Simulation summary

Q: What does SevenNet-0 (machine-learned potential) give for rhombohedral MoTe<sub>6</sub>TiZr (R3, #146) (remark: doubtful: it includes the strain energy of another functional's geometry)?
A: The enthalpy of mixing ΔH<sub>mix</sub> from the R-3 end members Mo<sub>2</sub>TiTe<sub>6</sub> and Zr<sub>2</sub>TiTe<sub>6</sub> is 23.65 meV atom⁻¹.